Crystal & System & Functional & Remark & Result \\
\hline
hydroxylated anatase TiO$_{2}$(001) at a terminal OH coverage of 4.7 nm⁻² & surface O atom (bonded to H and 2 Ti; 1.3 Å below the adsorbate-free surface's top heavy atom) beside intact adsorbed SiHCl3, coverage 0.78 per nm² & r²SCAN ΔSCF on r²SCAN+rVV10 geometries & its lab check passed, but had no case like this; the real surface's full reconstruction is left out & core-level O 1s binding energy (from the vacuum level of the adsorbate-free surface, calibrated to one measured line) 536.99 eV; core-level O 1s binding-energy shift (relative to the substrate's own line) 1.34 eV; initial-state part of the O 1s shift (relative to the substrate's own line) 0.29 eV; final-state (screening) part of the O 1s shift (relative to the substrate's own line) 1.05 eV \\
clean monoclinic ZrO$_{2}$(-111) slab & surface O atom (bonded to 2 Zr, and to W of the adsorbate; 0.1 Å below the adsorbate-free surface's top heavy atom) beside the adsorbed product of the step WF5* → WF4* + F* (earlier: WF6 dissociates at its bond to F), coverage 0.75 per nm² & PBEsol ΔSCF on r²SCAN+rVV10 geometries & its lab check passed, but had no case like this; the product may have lower forms & core-level O 1s binding energy (from the vacuum level of the adsorbate-free surface, calibrated to one measured line) 536.46 eV; core-level O 1s binding-energy shift (relative to the substrate's own line) 1.12 eV \\
clean monoclinic HfO$_{2}$(-111) slab & surface O atom (bonded to 2 Hf, and to C of the adsorbate; level with the adsorbate-free surface's top heavy atom) beside intact adsorbed acetone, coverage 0.76 per nm² & PBEsol ΔSCF on r²SCAN+rVV10 geometries & its lab check passed, but had no case like this; a bond of the surface opens & core-level O 1s binding energy (from the vacuum level of the adsorbate-free surface, calibrated to one measured line) 536.66 eV; core-level O 1s binding-energy shift (relative to the substrate's own line) 1.01 eV \\
clean Si$_{0.5}$Ge$_{0.5}$(100)-p(2×2) with buckled dimers & O atom (bonded to 2 Si of the surface) of adsorbed atomic O, coverage 0.82 per nm² & HSE06 ΔSCF on r²SCAN+rVV10 geometries & one random arrangement of the alloy; a bond of the surface opens & core-level O 1s binding energy (from the vacuum level of the adsorbate-free surface, calibrated to one measured line) 536.00 eV \\
bare α-Al2O3(1-102) & O atom (bonded to H and C, and to Al of the surface; donating 2 H bonds to O) of intact adsorbed acetylacetone (enol), coverage 0.82 per nm² & PBEsol ΔSCF on r²SCAN+rVV10 geometries & at best metastable, as a reacted form is lower & core-level O 1s binding energy (from the vacuum level of the adsorbate-free surface, calibrated to one measured line) 539.87 eV; core-level O 1s binding-energy shift (relative to the substrate's own line) 3.74 eV \\
α-cristobalite SiO2(101) with 4.9 single silanols per nm² & O atom (in C5H5MgO3; bonded to C and O; accepting an H bond from O; one of 2 alike) of the adsorbed product of the step O-Mg(C5H5)* + O3 → O-Mg(C5H5O3)* (earlier: MgCp2 binds at O-H and loses Cp as CpH), coverage 0.61 per nm² & r²SCAN ΔSCF on r²SCAN+rVV10 geometries & its lab check passed, but had no case like this; the product may have lower forms; less sure, as electrons probably drifted into a level that the hole pulls down & core-level O 1s binding energy (from the vacuum level of the adsorbate-free surface, calibrated to one measured line) 538.20 eV; core-level O 1s binding-energy shift (relative to the substrate's own line) 0.23 eV; final-state (screening) part of the O 1s shift (relative to the substrate's own line) -0.91 eV \\
hydroxylated wurtzite ZnO(0001), with 5.6 bridging OH per nm² & surface O atom (bonded to 2 H and Zn; donating an H bond to Cl, donating an H bond to O; 0.7 Å above the adsorbate-free surface's top heavy atom) beside reacted SiHCl3 (split into Cl2HSi (on O) and Cl (on Zn)), coverage 0.92 per nm² & r²SCAN ΔSCF on r²SCAN+rVV10 geometries & its lab check passed, but had no case like this; the slab has an unscreened polarization field; the slab's own field lowers the top's lines by roughly 0.2 eV against the substrate's; other products may be lower & core-level O 1s binding energy (from the vacuum level of the adsorbate-free surface, calibrated to one measured line) 536.33 eV; core-level O 1s binding-energy shift (relative to the substrate's own line) 3.05 eV; initial-state part of the O 1s shift (relative to the substrate's own line) 1.21 eV \\
hydroxylated (0001) surface of hexagonal La$_{2}$O$_{3}$ with 10.0 OH groups per nm² & surface O atom (bonded to 3 La, and to Hf of the adsorbate; 0.3 Å below the adsorbate-free surface's top heavy atom) beside the adsorbed product of the step O-H* + O-Hf(C5H5)(NMe2)2* → (O)2Hf(C5H5)(NMe2)* + HNMe2 (earlier: HfCp(NMe2)3 binds at O-H and loses NMe2 as HNMe2), coverage 0.83 per nm² & PBEsol ΔSCF on r²SCAN+rVV10 geometries & its lab check passed, but had no case like this; one of several forms of this termination; the surface is metastable, as it has a lower form; the product may have lower forms; a little less sure, as it converged slowly & core-level O 1s binding energy (from the vacuum level of the adsorbate-free surface, calibrated to one measured line) 533.20 eV \\
beta-Ga$_{2}$O$_{3}$ (010) (clean surface) & O atom (bonded to H and C, and to Ga of the surface; donating an H bond to O) of intact adsorbed hexafluoroacetylacetone (enol), coverage 0.73 per nm² & HSE06 ΔSCF on r²SCAN+rVV10 geometries & its lab check passed, but had no case like this; the surface is metastable, as it has a lower form; at best metastable, as a reacted form is lower; a bond of the surface opens & core-level O 1s binding energy (from the vacuum level of the adsorbate-free surface, calibrated to one measured line) 539.52 eV; core-level O 1s binding-energy shift (relative to the substrate's own line) 3.23 eV \\
Si$_{3}$N$_{4}$(0001) (β phase, NH$_{2}$: 6.0 nm⁻², NH: 6.0 nm⁻²) & O atom (in C4FeO4; bonded to C; one of 4 alike) of the adsorbed product of the step Fe(CO)5 → Fe(CO)4* + CO, coverage 0.67 per nm² & r²SCAN ΔSCF on r²SCAN+rVV10 geometries & its lab check passed, but had no case like this; the product may have lower forms; less sure, as electrons probably drifted into a level that the hole pulls down & core-level O 1s binding energy (from the vacuum level of the adsorbate-free surface, calibrated to one measured line) 537.09 eV \\
amorphous InGaZnO4 with 6.9 OH per nm² & surface O atom (bonded to Zn and Ga, and to Zr of the adsorbate; 0.5 Å below the adsorbate-free surface's top heavy atom) beside reacted Zr(NEtMe)4 (turned into C12H33N4Zr (with H from the slab, on Ga and O)), coverage 0.43 per nm² & r²SCAN ΔSCF on r²SCAN+rVV10 geometries & its lab check passed, but had no case like this; one small patch, and a learned potential made the glass; the surface is metastable, as it has a lower form; other products may be lower & core-level O 1s binding energy (from the vacuum level of the adsorbate-free surface, calibrated to one measured line) 534.42 eV; core-level O 1s binding-energy shift (relative to the substrate's own line) -0.13 eV; initial-state part of the O 1s shift (relative to the substrate's own line) -0.38 eV; final-state (screening) part of the O 1s shift (relative to the substrate's own line) 0.25 eV \\
pristine bixbyite-type In$_{2}$O$_{3}$(111) & surface O atom (bonded to In, and to Cl of the adsorbate; 0.8 Å above the adsorbate-free surface's top heavy atom) beside reacted ClF3 (split into ClF2 (on In and O) and F (on In)), coverage 0.56 per nm² & HSE06 ΔSCF on r²SCAN+rVV10 geometries & its lab check passed, but had no case like this; other products may be lower; less sure, as electrons probably drifted into a level that the hole pulls down & core-level O 1s binding energy (from the vacuum level of the adsorbate-free surface, calibrated to one measured line) 538.32 eV; core-level O 1s binding-energy shift (relative to the substrate's own line) 3.42 eV \\
surface-hydroxylated bixbyite-structured Y$_{2}$O$_{3}$(111) bearing 3.1 bridge-bonded OH per nm² & O atom (in C2F3O2; bonded to C, and to 2 Y of the surface) of the adsorbed product of the step OH* + CF3COOH → O2CCF3* + H2O, coverage 0.52 per nm² & r²SCAN ΔSCF on r²SCAN+rVV10 geometries & its lab check passed, but had no case like this; the product may have lower forms & core-level O 1s binding energy (from the vacuum level of the adsorbate-free surface, calibrated to one measured line) 536.63 eV; core-level O 1s binding-energy shift (relative to the substrate's own line) 3.74 eV; initial-state part of the O 1s shift (relative to the substrate's own line) 2.58 eV; final-state (screening) part of the O 1s shift (relative to the substrate's own line) 1.16 eV \\